Simulation summary

When a Si atom (in H3OSi; bonded to 2 H and O, and to O of the surface) of the adsorbed product of the step O-SiH2I* + H2O → O-SiH2(OH)* + HI (earlier: SiH2I2 binds at O-H and loses I as HI) on a-SiO2 with OH coverage of 4.1 nm⁻² (coverage 0.69 per nm²) is calculated with PBEsol ΔSCF on r²SCAN+rVV10 geometries (remark: its lab check passed, but had no case like this; one small patch, and a learned potential made the glass; the surface is metastable, as it has a lower form; the product may have lower forms), the silicon 2p3/2 ionisation energy referred to the adsorbate-free surface's vacuum level after calibration against a single measured line is 107.76 eV and the Si 2p3/2 relative binding energy (substrate line set to zero) is -0.83 eV.
We ran r²SCAN ΔSCF on r²SCAN+rVV10 geometries on a surface Si atom (bonded to 3 Si, and to O of the adsorbate; 0.4 Å below the adsorbate-free surface's top heavy atom) beside intact adsorbed CF3COOH on clean (100) surface of silicon with p(2×2) ordering of buckled dimers (coverage 0.85 per nm²) (remark: at best metastable, as a reacted form is lower) and found that its silicon 2p3/2 ionisation energy referred to the adsorbate-free surface's vacuum level after calibration against a single measured line is 104.78 eV, its Si 2p3/2 relative binding energy (substrate line set to zero) is 0.53 eV, its ΔBE_initial(Si 2p3/2) vs. substrate peak is 0.31 eV and its Si 2p3/2 final-state shift vs. the substrate line is 0.22 eV.